{"compound": "InGaZnO₄ (amorphous, low density, 4.75 g/cm³)", "system": "O atom (bonded to 1 Ga and 2 Zn; 3.89 Å from the defect) at interstitial H (charge -1; as a hydroxyl; nearest metals Ga at 2.4 Å, Ga at 2.5 Å, Zn at 2.5 Å, Zn at 3.2 Å and In at 3.4 Å)", "method": "r2SCAN meta-GGA", "remark": "not checked against measurements; a learned potential made the glass; metals trap two of the electrons, and in HSE06 such forms are almost never as stable as charge +1; includes a lasting rearrangement of the glass; without the cell's charged background, about 0.2 eV higher per unit of positive charge; with the core hole its sign may differ", "initial-state O 1s binding-energy shift (relative to its element's mean in the defect-free film) [eV]": 0.17, "initial-state O 1s binding-energy shift (relative to the same atom without the defect) [eV]": 0.53}